According to LDA, Ga2Al4N3As3 (P3m1) (ε_[1-100] = -0.8%, uniaxial) has an electronic density of states near the Fermi level (within about 0.4 eV) of 0.110 states/eV per atom.

At the rev-vdW-DF2 level, VW3Se8 (Pmm2) (-0.5% biaxial strain in the (010) plane) shows an electronic density of states near the Fermi level (within about 0.4 eV) of 0.354 states/eV per atom, an E_strained − E_unstrained of 0.725 meV atom⁻¹ and a ⟨σ∥⟩ (tension positive) of -1.079 GPa.